DFT results

Mg6La2Ge3 (magnesium lanthanum germanide), (10-10)-oriented slab, film thickness ~7 Å, plane indexed on the ordered lattice by DFT-PBEsol => work function 3.74 eV
CaAu3Zn3 intermetallic [#176], (0001) surface, slab thickness = 6.3 Å by DFT-r2SCAN => work function 3.51 eV